At the r²SCAN level, La$_3$RhIn [C2/m, no. 12] shows a nearest-neighbour La–Rh distance of 2.79 Å and a d$_{NN}$(In–In) of 3.25 Å.
According to r2SCAN+rVV10, Tl$_2$AuInBr$_6$ [P1, no. 1] has a formation energy per atom of -0.8 eV/atom.
According to r²SCAN, RaSrO$_2$ [R$\bar{3}$m, no. 166] has a m$_e$* of 0.52 m0.
At the r²SCAN level, Ca2ScRh4Sb3 [P-4m2] shows a shear modulus of 32.0 GPa, an elastic modulus (E) of 87.6 GPa, a Poisson's ratio ν of 0.37, a mass per unit volume of 7.19 g/cm3, a bulk modulus (K) of 108 GPa and an A^U of 0.49.
At the r2SCAN+rVV10 level, Y$_6$Bi$_5$Sb [C2/m, no. 12] shows a C$_{44}$ of 52.0 GPa, a C$_{55}$ of 51.8 GPa, a C$_{66}$ of 38.6 GPa, a C$_{15}$ of -18.7 GPa, a C$_{25}$ of 18.8 GPa and a C$_{35}$ of 0.1 GPa.
At the r²SCAN level, Sc$_2$CoInC [P4/mmm, no. 123] shows an interband contribution to ε$_2$ at 0.5 eV of 32, an interband contribution to ε$_2$ at 0.75 eV of 20, an interband contribution to ε$_2$ at 1 eV of 26, an interband contribution to ε$_2$ at 1.25 eV of 28, an interband contribution to ε$_2$ at 1.5 eV of 21 and an interband contribution to ε$_2$ at 2 eV of 17.
According to r²SCAN, SrIr2Zn3 [Cmcm] has a C$_{44}$ of 64.7 GPa, a C$_{55}$ of 34.7 GPa and a C$_{66}$ of 10.2 GPa.
According to r²SCAN, Ag$_2$SeS [Cm, no. 8] has an ω$_p$ of 3.32 eV, an rms band velocity at the Fermi level of 5.38 ×10⁵ m/s, a ρλ of 25.2 ×10⁻¹⁶ Ω m², a minimum unscreened plasma frequency of 2.14 eV, a highest plasma frequency ω$_p$ in any direction of 3.94 eV and an electrical resistivity times electron mean free path (ρ·λ) for transport along the best axis of 18.6 ×10⁻¹⁶ Ω m².
According to r²SCAN, Mg$_4$GaSn [C2/m, no. 12] has a formation energy per atom of -0.1 eV/atom.
At the r2SCAN+rVV10 shifted to the HSE06 gap level, CsPt$_2$S$_3$ [R$\bar{3}$m, no. 166] shows a RI (long-wavelength limit) of 2.69, an optical dielectric constant of 7.22, a real part of the complex refractive index at 589 nm of 3.10, a double refraction at long wavelengths of 0.541, a birefringence value (Δn) at λ = 589 nm of 0.794 and an absorption threshold for vertical transitions at α = 1 μm⁻¹ of 2.22 eV.
At the r2SCAN+rVV10 level, Cs$_2$Li$_2$SnBr$_6$ [C2/m, no. 12] shows a mean Bader basin volume V$_{Bader}$ of Cs of 41.3 Å³, a mean Bader basin volume V$_{Bader}$ of Li of 4.1 Å³, a mean Bader basin volume V$_{Bader}$ of Sn of 23.3 Å³ and a mean Bader basin volume V$_{Bader}$ of Br of 45.3 Å³.
At the r2SCAN + spin-orbit coupling level, Sc$_5$CoIr$_4$ [P4/mmm, no. 123] shows an orbital moment per Co atom (M ∥ c) of 0.040 μB and an orbital moment of Co for a-axis magnetisation of 0.038 μB.